Computed values

wurtzite gallium mononitride, nearest-neighbor Cd_Ga–Cd_Ga pair, charge +1, spin 3/2, about C1 symmetry, nucleus: Ga with 4 N at 1.90 to 1.96 Å, 4.09 Å from the atom with the most spin / HSE06 / ⁶⁹Ga quadrupole coupling constant: 17.8 MHz / asymmetry parameter η: 0.27 / net spin within the atom's Voronoi cell: -0.003 electrons / Ns↑ − Ns↓ in the atom's PAW sphere: -0.005 electrons / Np↑ − Np↓ in the atom's PAW sphere: -0.006 electrons / d-orbital spin population in the atom's PAW sphere: 0.011 electrons